Simulation summary

Within DFT-PBEsol, the (001) surface of galena (PbS) (space group Fm-3m) (8.9 Å film) is found to have a surface formation energy of 0.31 J/m^2. Within PET-OMat-S (machine-learned potential), CuPt-ordered InAs$_{0.5}$Sb$_{0.5}$(11$\bar{2}$0) (t$_{film}$ = 8.9 Å) is found to have a surface formation energy of 0.36 J/m^2. The (101) surface of PtO (space group P42/mmc) (10.7 Å film) was studied in DFT-r2SCAN, where its surface formation energy equals 1.11 J/m^2. Si$_3$C(11$\bar{2}$0) (space group No. 160) (t$_{film}$ = 3.4 Å) was studied in DFT (LDA) (remark: doubtful: it includes the strain energy of another functional's geometry), where its surface formation energy equals 1.00 J/m^2. Within PBE+D3, the (11-20) surface of In4GaP2As3 (space group R3m) (8.4 Å film) (remark: doubtful: it includes the strain energy of another functional's geometry) is found to have a surface formation energy of 0.60 J/m^2. The (001) surface of PbI2 (space group P42/mnm) (7.1 Å film) was studied in MACE-MPA-0 (machine-learned potential), where its surface formation energy equals 0.17 J/m^2. Within DFT (LDA), tetragonal γ-lithium aluminate(001) (t$_{film}$ = 6.3 Å) (remark: doubtful: it includes the strain energy of another functional's geometry) is found to have a surface formation energy of 1.80 J/m^2. Within DFT-PBEsol, Cu$_6$Zn(100) (space group No. 12) (t$_{film}$ = 10.3 Å) is found to have a surface formation energy of 1.83 J/m^2. Within SevenNet-0+D3(BJ) (machine-learned potential), the (110) surface of zinc-blende GaSb (space group F-43m) (12.8 Å film) is found to have a surface formation energy of 0.59 J/m^2. Within DFT (LDA), CsRbGeF$_6$(110) (space group No. 216) (t$_{film}$ = 12.7 Å) (remark: doubtful: it includes the strain energy of another functional's geometry) is found to have a surface formation energy of 0.18 J/m^2. Li$_4$Ag$_2$InBi(11$\bar{2}$0) (space group No. 160) (t$_{film}$ = 4.6 Å) was studied in RPBE (remark: doubtful: it includes the strain energy of another functional's geometry), where its surface formation energy equals 0.58 J/m^2. The (010) surface of CoNiCuAl3 (space group Amm2) (8.2 Å film) was studied in DFT-r2SCAN, where its surface formation energy equals 1.65 J/m^2. SnGe$_2$O$_6$(001) (space group No. 15) (t$_{film}$ = 7.9 Å) was studied in DFT (LDA) (remark: doubtful: it includes the strain energy of another functional's geometry), where its surface formation energy equals 1.54 J/m^2. Within r2SCAN+rVV10, Pb$_3$Si$_2$C(100) (space group No. 119) (t$_{film}$ = 4.1 Å) is found to have a surface formation energy of 0.70 J/m^2. The (100) facet of platinum dibismuthide (PtBi$_2$) (space group No. 139) (t$_{film}$ = 6.8 Å) was studied in DFT-PBE, where its surface formation energy equals 0.54 J/m^2. CoPtGeSi(010) (space group No. 26) (t$_{film}$ = 6.0 Å) was studied in DFT (LDA) (remark: doubtful: it includes the strain energy of another functional's geometry), where its surface formation energy equals 2.14 J/m^2.